* H-covered 4H-SiC(0001) surface with steps one bilayer high, reaction H(g) + H* → H2(g) (abstraction by a radical) at a surface C atom at a step's edge, 2.62 nm² surface cell: ωB97M-V//r2SCAN+rVV10 (remark: not checked against measurements) adsorption energy before reaction (negative if bound) 0.03 eV, E(separated products) − E(separated reactants) -0.03 eV, reaction energy excluding product desorption (separated reactants to adsorbed products) -0.10 eV, desorption energy of the gaseous product 0.07 eV
* hydroxylated ZrO2 (monoclinic) (001), 7.5 bridging OH/nm^2, reaction O-Hf(NEtMe)3* + H2O → O-Hf(NEtMe)2(OH)* + HNEtMe (co-reactant's ligand exchange; following O-H* + Hf(NEtMe)4 → O-Hf(NEtMe)3* + HNEtMe; the grafted Hf is bonded to two O and one OH of the surface), 1.07 nm² surface cell: ωB97M-V//r2SCAN+rVV10 (remark: not checked against measurements) adsorption energy before reaction (negative if bound) -0.95 eV, E(separated products) − E(separated reactants) -0.63 eV, E(separated products, best site found) − E(separated reactants) -1.13 eV, reaction energy excluding product desorption (separated reactants to adsorbed products) -1.32 eV, desorption energy of the gaseous product 0.68 eV
* α-cristobalite SiO2(101) terminated by 4.9 non-geminal single silanol groups per nm², reaction O-Si(SiCl3)Cl2* + H → O-Si(SiCl3)Cl* + HCl (ligand's removal by a hydrogen atom; following O-H* + Si2Cl6 → O-Si(SiCl3)Cl2* + HCl; the grafted Si is bonded to one O of the surface; SiCl3 = trichlorosilyl), 1.63 nm² surface cell: RPBE//r2SCAN+rVV10 (remark: not checked against measurements) adsorption energy before reaction (negative if bound) 0.05 eV, E(separated products) − E(separated reactants) -0.07 eV, reaction energy excluding product desorption (separated reactants to adsorbed products) -0.16 eV, desorption energy of the gaseous product 0.09 eV
* H-covered Ge(111), reaction SiCl4(g) + H* → SiCl3* + HCl(g) (exchange with a surface group; the two bonds swap partners) at a surface Ge atom, 1.25 nm² cell: rev-vdW-DF2//r2SCAN+rVV10 (remark: not checked against measurements) adsorption energy before reaction (negative if bound) -0.23 eV, E(separated products) − E(separated reactants) 0.28 eV, reaction energy excluding product desorption (separated reactants to adsorbed products) 0.09 eV, desorption energy of the gaseous product 0.19 eV
* unmodified α-Al2O3(0001) surface, etch step CCl4(g) → CCl3 (near the surface, with no covalent bond to it) + Cl (on 1 Al), where the CCl3 is held as a cation (CCl4 breaking its C-Cl bond), 1.37 nm² surface cell: r2SCAN+rVV10 (remark: not checked against measurements) adsorption energy before reaction (negative if bound) -0.74 eV
* H-covered Si(110), reaction GeH3SiH3(g) + H* → SiH3* + GeH4(g) (exchange with a surface group; the molecule's Si atom gives one of its own H atoms to the leaving group, and takes the surface's) at a surface Si atom, 1.25 nm² cell: HSE06-D3(BJ)//r2SCAN+rVV10 (remark: not checked against measurements) reactant adsorption energy (negative if bound) -0.35 eV, net energy change from isolated reactants to isolated products -0.18 eV, energy change on going from infinitely separated reactants to surface-bound products, before any desorb -0.40 eV, desorption energy of the gas-phase product 0.22 eV
* bare a-InGaZnO4 slab, etch step *In + *OH + HCl(g) → *In-Cl + H2O(g) (HCl turning OH into H2O, with its Cl going to In; once the site has reacted with 1 HCl), 1.16 nm² surface cell: ωB97M-V//r2SCAN+rVV10 (remark: not checked against measurements; one patch of a glass that a learned potential made; the reference surface relaxed to a lower form) adsorption energy before reaction (negative if bound) -0.58 eV
* clean AlN (10-10) facet, reaction AlCl3(g) → AlCl2* + Cl* (dissociative adsorption; AlCl2 goes to the N atom and Cl to the Al atom) at two bonded surface atoms (bare Al and bare N), 1.23 nm² surface cell: ωB97M-V//r2SCAN+rVV10 (remark: not checked against measurements) adsorption energy before reaction (negative if bound) -4.40 eV, reaction energy relative to the separated reactants -4.51 eV